{"formula": "monoclinic Ag₂HfTe₃", "sg": "C2/m, no. 12", "xc": "HSE06", "calculated min. direct gap [eV]": 1.16, "calculated band gap including spin-orbit coupling [eV]": 0.89, "calculated Eg^dir (with SOC) [eV]": 1.10}
{"formula": "C7H15NO10Zn", "sg": "P-1", "xc": "HSE06", "calculated min. direct gap [eV]": 4.69, "calculated band gap including spin-orbit coupling [eV]": 4.60}
{"formula": "monoclinic Mg₂PdH₄", "sg": "C2/c, no. 15", "xc": "HSE06", "calculated min. direct gap [eV]": 2.84, "calculated band gap including spin-orbit coupling [eV]": 2.45}
{"formula": "rhombohedral Rb₂MnZr₃S₈", "sg": "R3m, no. 160", "xc": "HSE06", "calculated min. direct gap [eV]": 1.64}
{"formula": "triclinic Na₆RuF₁₂", "sg": "P1̄, no. 2", "xc": "HSE06", "calculated min. direct gap [eV]": 2.42}
{"formula": "trigonal KBiHgF₆", "sg": "P3̄1c, no. 163", "xc": "HSE06", "calculated min. direct gap [eV]": 5.05, "calculated band gap including spin-orbit coupling [eV]": 4.85, "calculated Eg^dir (with SOC) [eV]": 4.85}
{"formula": "tetragonal Sr₂MnF₆", "sg": "P4₂/mnm, no. 136", "xc": "HSE06", "calculated min. direct gap [eV]": 5.17}
{"formula": "trigonal MgZnS₂", "sg": "P3m1, no. 156", "xc": "HSE06", "calculated min. direct gap [eV]": 3.67, "calculated band gap including spin-orbit coupling [eV]": 3.65}
{"formula": "NaAl(CO3)(OH)2", "sg": "Imma", "xc": "HSE06", "calculated min. direct gap [eV]": 7.26, "calculated band gap including spin-orbit coupling [eV]": 7.06}
{"formula": "monoclinic Hg₃(SeO₄)(TeO₃)₂", "sg": "P2₁, no. 4", "xc": "HSE06", "calculated min. direct gap [eV]": 3.65, "calculated band gap including spin-orbit coupling [eV]": 3.61, "calculated Eg^dir (with SOC) [eV]": 3.63}
{"formula": "rhombohedral KLaTeS", "sg": "R3m, no. 160", "xc": "HSE06", "calculated min. direct gap [eV]": 2.89, "calculated band gap including spin-orbit coupling [eV]": 2.09, "calculated Eg^dir (with SOC) [eV]": 2.79}
{"formula": "CsH2", "sg": "C2/m", "xc": "HSE06", "calculated min. direct gap [eV]": 3.59, "calculated band gap including spin-orbit coupling [eV]": 3.52}